Calculated properties

According to r2SCAN meta-GGA, Tl4Cr2F2ICl5 (C2/m) has a density of states N(E) averaged over approximately E_F ± 0.4 eV of 0.122 states/eV per atom, a spin polarisation in the vicinity of the Fermi level of 81.80 %, a largest local spin magnetic moment μ_spin of 3.245 Bohr magnetons and a Tl2CrFCl3–Tl2CrFI3 mixing energy (Immm endmembers as reference) of 26.96 meV per atom.
According to r2SCAN meta-GGA, Al substituting for Si (Al_Si) in HfTa2WSi2 (Fmm2) (1/12 substitution) has a density of states N(E) averaged over approximately E_F ± 0.4 eV of 0.561 states/eV per atom.
According to r2SCAN meta-GGA, a neutral Ga vacancy in MgPd4Zn2Ga (P4/mmm) (32-atom cell) has a density of states N(E) averaged over approximately E_F ± 0.4 eV of 0.250 states/eV per atom.
At the rSCAN level, Ge substituting for C (Ge_C) (site 1 of 2) in ZrTa4C3 (P63/mmc) (doped with 16.7% germanium) shows a density of states N(E) averaged over approximately E_F ± 0.4 eV of 0.562 states/eV per atom.